{"formula": "an O vacancy near the interface of Al2O3 on Al0.25Ga0.75N(0001)", "case": "3.1 Å into the amorphous Al2O3 from interface 1, the Ga face, (0001), of Al0.25Ga0.75N against Al2O3, at a site bonded to 3 Al", "xc": "TASK", "remark": "one site in one model; not converged with the cell's size; a lower structure may be missing; the same calculation in HSE06 missed its lab check", "transition level above valence band of Al0.25Ga0.75N (+2/0) [eV]": 2.86}
{"formula": "Al vacancy near the interface of SiO2 on polar Al0.25Ga0.75N surfaces", "case": "0.6 Å into the Al0.25Ga0.75N from interface 1, the metal face, (0001), of Al0.25Ga0.75N against SiO2, at a site bonded to 3 N + 1 O", "xc": "TASK", "remark": "one site in one model; a metastable level in HSE06; includes a wider rearrangement of the stack; a broken-symmetry spin state; the same calculation in HSE06 missed its lab check", "transition level above valence band of Al0.25Ga0.75N (+1/0) [eV]": 1.36}
{"formula": "Ga-on-Si substitution near the Si3N4/polar Al0.25Ga0.75N interfaces", "case": "1.9 Å into the amorphous Si3N4 from interface 1, the metal face, (0001), of Al0.25Ga0.75N against Si3N4, at a site bonded to 4 N", "xc": "r²SCAN", "remark": "one site in one model; the glass itself may hold the carrier; includes a wider rearrangement of the stack; involves a charge at which the stack's own anions bond to each other; the defect moves or rebonds away from this site; the same calculation in HSE06 missed its lab check", "transition level above valence band of Al0.25Ga0.75N (+1/-1) [eV]": 0.99}